Computed values

the aqueous cleavage of the Si-N bond of Si(OSiH3)(NH2)2-NHSiH3 (a cluster model of silicon oxynitride) by H2PO4⁻, 3 further explicit waters, etchant at 1 mol/L, associative path by ωB97M-V/C-PCM//B3LYP-D4 (remark: this method missed its lab check) → product-complex free energy at 25 °C, referenced to the free reactants -20.0 kJ mol⁻¹
Si-Ge bond-breaking step in wet etching of SiGe (modeled by the Si(OH)2F-GeH3 cluster) by liquid water, pure water, 3 explicit water molecules added, via the associative pathway by ωB97M-V/SMD//B3LYP-D4 (remark: this method missed its lab check) → product-complex free energy at 25 °C, referenced to the free reactants -92.5 kJ mol⁻¹
aqueous-phase hydrolysis of the Si-O linkage by H3O⁺ in the SiF3-OSiH3 cluster representing SiO2, extra explicit waters: 4, etchant: 1 M, mechanism: associative by ωB97M-V/SMD//B3LYP-D4 (remark: this method missed its lab check; probably too high, as the hydronium must stay beside the bond) → product-complex free energy at 25 °C, referenced to the free reactants 44.4 kJ mol⁻¹
W–O bond scission in aqueous WO2(OH)-OWO2OH, a molecular model of WO3, by H2O with the aid of NH3, microsolvated by 3 additional H2O, c(etchant) = 1 mol/L, bond hydrolysis by ωB97M-V/C-PCM//B3LYP-D4 (remark: this method missed its lab check; includes the metal's uptake of water; the metal may hold too few waters; forms with a further bridge, which can be much lower, were left out) → product-complex free energy at 25 °C, referenced to the free reactants -77.2 kJ mol⁻¹
Si–N bond cleavage by aqueous HF2⁻ in the silicon nitride cluster model Si(OH)3-NHSiH3, no additional explicit waters, 1 M etchant, associative pathway by DLPNO-CCSD(T)/CBS//B3LYP-D4 plus ωB97M-V/SMD solvation (remark: this method missed its lab check; with so few waters the separated reactants lie too high, so the etchant seems too reactive) → product-complex free energy at 25 °C, referenced to the free reactants -52.3 kJ mol⁻¹
Si–N bond cleavage by aqueous H2PO4⁻ in the silicon nitride cluster model Si(NH2)(OH)2-N(SiH3)2, extra explicit waters: 3, etchant: 1 M, mechanism: associative by r2SCAN-D4/SMD//B3LYP-D4 (remark: this method missed its lab check) → product-complex free energy at 25 °C, referenced to the free reactants -22.2 kJ mol⁻¹
cleavage of the Si–N bond in the cluster model Si(OSiH3)3–NHSiH3 of silicon oxynitride by HF2⁻ and NH4⁺ in water, associative reaction path, 1 M etchant as a preformed complex, 3 added explicit waters by LC-ωPBE-D3(BJ)/SMD//B3LYP-D4 (remark: this method missed its lab check) → product-complex free energy at 25 °C, referenced to the free reactants -17.2 kJ mol⁻¹
WO3 etching in water (cluster WO2(OH)-OWO2OH, W-O bond broken by 2 HF), pathway with the new ligand coordinating to the metal first, 3 additional explicit waters, preformed etchant complex at 1 mol/L by r2SCAN-D4/SMD//B3LYP-D4 (remark: this method missed its lab check; includes the metal's uptake of water; the metal may hold too few waters; forms with a further bridge, which can be much lower, were left out) → product-complex free energy at 25 °C, referenced to the free reactants -53.0 kJ mol⁻¹
the aqueous cleavage of the Si-Ge bond of Si(GeH3)(OH)2-GeH3 (a cluster model of SiGe) by OH⁻, 6 further explicit waters, etchant at 1 mol/L, associative path by LC-ωPBE-D3(BJ)/SMD//B3LYP-D4 (remark: this method missed its lab check) → product-complex free energy at 25 °C, referenced to the free reactants -106.9 kJ mol⁻¹
the aqueous cleavage of the Si-Si bond of Si(OH)3-Si(SiH3)3 (a cluster model of silicon) by HF2⁻, 3 further explicit waters, etchant at 1 mol/L, associative path by LC-ωPBE-D3(BJ)/SMD//B3LYP-D4 (remark: this method missed its lab check) → product-complex free energy at 25 °C, referenced to the free reactants -77.7 kJ mol⁻¹
the aqueous cleavage of the Si-O bond of Si(OH)3-OSi(OH)3 (a cluster model of SiO2) by H3PO4, 2 further explicit waters, etchant at 1 mol/L, associative path by ωB97M-V/C-PCM//B3LYP-D4 (remark: this method missed its lab check) → product-complex free energy at 25 °C, referenced to the free reactants 11.2 kJ mol⁻¹
H3PO4-promoted aqueous hydrolysis of the Si–O bond in the borosilicate glass model cluster Si(OH)3–OB(OH)2, extra explicit waters: 3, etchant: 1 M, mechanism: associative by PBE0-D3(BJ)/SMD//B3LYP-D4 (remark: this method missed its lab check) → product-complex free energy at 25 °C, referenced to the free reactants 13.6 kJ mol⁻¹
the aqueous cleavage of the Si-O bond of Si(C3H7)(OH)2-OSiH3 (a cluster model of a low-k film or a silane's monolayer) by water (helped by H3PO4), 3 further explicit waters, etchant at 1 mol/L, associative path by ωB97M-V/SMD//B3LYP-D4 (remark: this method missed its lab check) → product-complex free energy at 25 °C, referenced to the free reactants 31.5 kJ mol⁻¹
the aqueous cleavage of the Si-C bond of SiF3-CH2SiH3 (a cluster model of SiC or SiCO) by water (helped by ethylenediamine), 3 further explicit waters, etchant at 1 mol/L, associative path by PBE0-D3(BJ)/SMD//B3LYP-D4 (remark: this method missed its lab check) → product-complex free energy at 25 °C, referenced to the free reactants -108.0 kJ mol⁻¹
aqueous cleavage of the Zn-O bond of Zn(OH)(H2O)2-OSn(OH)3 (a cluster model of an oxide of In, Ga, Zn or Sn, such as IGZO or ITO) by HF with H3O⁺, pathway with the new ligand coordinating to the metal first, 3 additional explicit waters, preformed etchant complex at 1 mol/L by r2SCAN-D4/SMD//B3LYP-D4 (remark: this method missed its lab check; includes the metal's uptake of water; the metal may hold too few waters; forms with a further bridge, which can be much lower, were left out) → product-complex free energy at 25 °C, referenced to the free reactants -147.1 kJ mol⁻¹
Si–O bond cleavage in SiF3-OSi(OH)3 (a cluster model of SiO2) by HF2⁻ in aqueous solution, extra explicit waters: 2, etchant: 1 M, mechanism: associative by ωB97M-V/C-PCM//B3LYP-D4 (remark: this method missed its lab check) → product-complex free energy at 25 °C, referenced to the free reactants -47.3 kJ mol⁻¹
aqueous cleavage, by acid hydrolysis with H3O⁺, of the In-O bond of In(OH)2(H2O)-OSi(OH)3 in a cluster model of indium silicate, microsolvated by 3 additional H2O, c(etchant) = 1 mol/L, bond hydrolysis by r2SCAN-D4/SMD//B3LYP-D4 (remark: this method missed its lab check; includes the metal's uptake of water; the metal may hold too few waters; forms with a further bridge, which can be much lower, were left out) → product-complex free energy at 25 °C, referenced to the free reactants -52.5 kJ mol⁻¹
aqueous SiH2(OH)-SiH3 + H2O reaction assisted by NH3 (Si–Si cleavage in a cluster model of silicon), extra explicit waters: 3, etchant: 1 M, mechanism: associative by r2SCAN-D4/SMD//B3LYP-D4 (remark: this method missed its lab check) → product-complex free energy at 25 °C, referenced to the free reactants -90.1 kJ mol⁻¹
the aqueous oxidation of the Si-Ge bond of SiH(OH)2-GeH3 (a cluster model of SiGe) by H2O2 with HF, 3 further explicit waters, etchant at 1 mol/L, its parts already together, multistep oxidation by ωB97M-V/C-PCM//B3LYP-D4 (remark: this method missed its lab check) → product-complex free energy at 25 °C, referenced to the free reactants -465.2 kJ mol⁻¹
the aqueous oxidation of the Si-Ge bond of SiH(OH)2-GeH3 (a cluster model of SiGe) by H2O2 with HCl, 3 further explicit waters, etchant at 1 mol/L, its parts already together, multistep oxidation by PBE0-D3(BJ)/SMD//B3LYP-D4 (remark: this method missed its lab check) → product-complex free energy at 25 °C, referenced to the free reactants -457.6 kJ mol⁻¹
B(OH)2-OSi(OH)3 + HCl reaction in water (B–O cleavage, borosilicate glass cluster model), associative reaction path, 1 M etchant as a preformed complex, 3 added explicit waters by LC-ωPBE-D3(BJ)/SMD//B3LYP-D4 (remark: this method missed its lab check) → product-complex free energy at 25 °C, referenced to the free reactants 52.8 kJ mol⁻¹
the aqueous cleavage of the Ge-O bond of Ge(GeH3)(OH)2-OGeH3 (a cluster model of germanium's native oxide) by HF with H3O⁺, 3 further explicit waters, etchant at 1 mol/L, its parts already together, associative path by r2SCAN-D4/SMD//B3LYP-D4 (remark: this method missed its lab check) → product-complex free energy at 25 °C, referenced to the free reactants 0.0 kJ mol⁻¹
the aqueous cleavage of the Si-N bond of Si(NH2)3-NH2 (a cluster model of silicon nitride) by acid hydrolysis with H3O⁺, 1 further explicit water, etchant at 1 mol/L, associative path by LC-ωPBE-D3(BJ)/SMD//B3LYP-D4 (remark: this method missed its lab check; with so few waters the separated reactants lie too high, so the etchant seems too reactive) → product-complex free energy at 25 °C, referenced to the free reactants -164.1 kJ mol⁻¹
aqueous-phase hydrolysis of the Si-O linkage by H3O⁺ in the Si(OH)2F-OSi(OH)3 cluster representing SiO2, extra explicit waters: 6, etchant: 1 M, mechanism: associative by ωB97M-V/C-PCM//B3LYP-D4 (remark: this method missed its lab check; probably too high, as the hydronium must stay beside the bond) → product-complex free energy at 25 °C, referenced to the free reactants 36.6 kJ mol⁻¹